Computed values

| Crystal | Case | Method | Shortest bond from adsorbate C to surface Cu [Å] |
|---|---|---|---|
| 2-butyne adsorbed on bare Cu(111) | undissociated, 1.14 molecules/nm² | vdW-DF2 | 2.14 |